Formula, Symmetry, System, Functional, Spin density integrated over the atom's Voronoi cell [electrons]
monoclinic hafnium dioxide, P2_1/c, "W–Sn complex (W_Hf–Sn_Hf), charge +1, spin 1/2, about C1 symmetry, nucleus: Hf with 7 O at 2.03 to 2.24 Å, 3.29 Å from the atom with the most spin", r²SCAN on HSE06 geometries, 0.001